Fe3Sb2Ti2 in R3m, neutral interstitial hydrogen atom (H_i), supercell of 28 atoms
functional: DFT (PBEsol)
net μ_spin per cell: 1 Bohr magnetons
largest local spin magnetic moment μ_spin: 0.822 Bohr magnetons

SrHgAs2O7 in P-1, N substituting for O (site 4 of 7), 1 in 28
functional: r2SCAN+D4
net μ_spin per cell: 1 Bohr magnetons
largest local spin magnetic moment μ_spin: 0.631 Bohr magnetons

Ga4GeSe7 in Pc, neutral gallium vacancy (V_Ga) (site 1 of 4), supercell of 48 atoms
functional: DFT (PBEsol)
remark: doubtful
net μ_spin per cell: 0.274 Bohr magnetons
largest local spin magnetic moment μ_spin: 0.067 Bohr magnetons

4H-SnS2 in P63mc, As substituting for Sn, 1 in 8
functional: r2SCAN+rVV10
remark: doubtful
net μ_spin per cell: 0.125 Bohr magnetons
largest local spin magnetic moment μ_spin: 0.016 Bohr magnetons

YInGeS4 in P21, Br substituting for S (site 1 of 4), 1 in 16
functional: TASK
net μ_spin per cell: 1 Bohr magnetons
largest local spin magnetic moment μ_spin: 0.214 Bohr magnetons

Cs2LaLuS4 in P-3m1, hafnium dopant on a lanthanum site (Hf_La), site fraction 1/4
functional: MVS
remark: doubtful
net μ_spin per cell: 0.353 Bohr magnetons
largest local spin magnetic moment μ_spin: 0.067 Bohr magnetons

CaFO in C2/m, nitrogen dopant on an oxygen site (N_O), site fraction 1/8
functional: DFT (r2SCAN)
net μ_spin per cell: 1 Bohr magnetons
largest local spin magnetic moment μ_spin: 0.393 Bohr magnetons

GaInMgO4 in R3m, neutral magnesium antisite on the gallium site (Mg_Ga), supercell of 28 atoms
functional: DFT (PBEsol)
net μ_spin per cell: 0.999 Bohr magnetons
largest local spin magnetic moment μ_spin: 0.208 Bohr magnetons

scrutinyite (O2Pb), aluminum dopant on a lead site (Al_Pb), site fraction 1/8
functional: r2SCAN+rVV10
net μ_spin per cell: 1.074 Bohr magnetons
largest local spin magnetic moment μ_spin: 0.474 Bohr magnetons

Br6Li3Lu in C2, neutral lutetium vacancy (V_Lu), supercell of 50 atoms
functional: TASK
net μ_spin per cell: 1.001 Bohr magnetons
largest local spin magnetic moment μ_spin: 0.197 Bohr magnetons

cubic O3SrTi, neutral titanium antisite on the strontium site (Ti_Sr), supercell of 40 atoms
functional: DFT (r2SCAN)
remark: doubtful: the cell's symmetry or starting geometry may have kept it from a lower structure
net μ_spin per cell: 2 Bohr magnetons
largest local spin magnetic moment μ_spin: 1.671 Bohr magnetons

Al2SSe2 in I41md, As substituting for S, 1 in 6
functional: PBEsol+SOC
net μ_spin per cell: 1 Bohr magnetons
largest local spin magnetic moment μ_spin: 0.350 Bohr magnetons
largest orbital moment magnitude on any atom: 0.011 Bohr magnetons

HK3OS4W in Pmn2_1, iodine dopant on a sulfur site (I_S) (site 2 of 3), site fraction 1/16
functional: AM05
net μ_spin per cell: 1 Bohr magnetons
largest local spin magnetic moment μ_spin: 0.517 Bohr magnetons

Al2GaInO6 in R3m, lead dopant on an indium site (Pb_In), site fraction 1/4
functional: RS-DDH
remark: doubtful
net μ_spin per cell: 0.500 Bohr magnetons
largest local spin magnetic moment μ_spin: 0.151 Bohr magnetons

As3GaIn5P3 in Pm, magnesium dopant on an indium site (Mg_In) (site 2 of 5), site fraction 1/10
functional: DFT (PBEsol)
remark: doubtful
net μ_spin per cell: 0.312 Bohr magnetons
largest local spin magnetic moment μ_spin: 0.040 Bohr magnetons

palmierite-type Ba3Nb2O8, scandium dopant on a niobium site (Sc_Nb), site fraction 1/4
functional: DFT (r2SCAN)
net μ_spin per cell: 2 Bohr magnetons
largest local spin magnetic moment μ_spin: 0.547 Bohr magnetons

As4GaIn3 in Pm, neutral interstitial arsenic (As_i), supercell of 32 atoms
functional: r2SCAN+D3(BJ)-ATM
net μ_spin per cell: 1 Bohr magnetons
largest local spin magnetic moment μ_spin: 0.274 Bohr magnetons

Ba2BiTaO6 in R-3, neutral Ta-on-Bi antisite, 40-atom cell
functional: DFT (r2SCAN)
net μ_spin per cell: 2 Bohr magnetons

CdHg3Se4 in Pmn2_1, phosphorus dopant on a selenium site (P_Se) (site 1 of 3), site fraction 1/16
functional: DFT (LDA)
remark: doubtful
net μ_spin per cell: 0.022 Bohr magnetons
largest local spin magnetic moment μ_spin: 0.002 Bohr magnetons

Ga2In2S3Te in P3m1, neutral gallium antisite on the tellurium site (Ga_Te), supercell of 32 atoms
functional: MGGAC
remark: doubtful: the moment doesn't fit the electron count, so bands are partly filled on this k-mesh
net μ_spin per cell: 0.778 Bohr magnetons
largest local spin magnetic moment μ_spin: 0.174 Bohr magnetons

scheelite-type CaMoO4 in I41/a, V substituting for Mo, 1 in 8
functional: r2SCAN+D3(BJ)-ATM
net μ_spin per cell: 1 Bohr magnetons
largest local spin magnetic moment μ_spin: 0.201 Bohr magnetons

fergusonite GdNbO4, fluorine dopant on an oxygen site (F_O) (3-fold site), site fraction 1/16
functional: PBEsol+SOC
remark: doubtful
net μ_spin per cell: 26.82 Bohr magnetons
largest local spin magnetic moment μ_spin: 6.711 Bohr magnetons
largest orbital moment magnitude on any atom: 0.065 Bohr magnetons

chalcopyrite MgP2Si, ruthenium dopant on a magnesium site (Ru_Mg), site fraction 1/10
functional: r2SCAN+rVV10
net μ_spin per cell: 2 Bohr magnetons
largest local spin magnetic moment μ_spin: 1.085 Bohr magnetons

LiCu3TiTe4 in P-43m, Cd substituting for Li, 1 in 4
functional: BEEF-vdW
net μ_spin per cell: 0.998 Bohr magnetons
largest local spin magnetic moment μ_spin: 0.214 Bohr magnetons